Calculated properties

Task: estimate the r²SCAN+rVV10 result for a rearranged form of bare C54-TiSi2(001), after adsorbing 11.5 F per nm² (A = 1.57 nm² per surface cell) (remark: a rebuilt layer, which a real surface needn't reach; from a provisional projection).
Answer: mean ICOHP of the intact back bonds to Si, Ti before the modification (surface Ti bonded to 1 F of the added atoms) -1.64 eV and mean ICOHP of the intact back bonds to Si, Ti after the modification (surface Ti bonded to 1 F of the added atoms) -1.63 eV